Crystal, Symmetry, System, Functional, Formation energy with Fermi level in mid gap [eV]
orthorhombic Sr2SnO4, Cmce, "F on the O site, Wyckoff site 8f, x = 0, y = 0.16, z = 0.05, optimal growth conditions for forming this defect", r2SCAN with HSE06 band edges, -0.09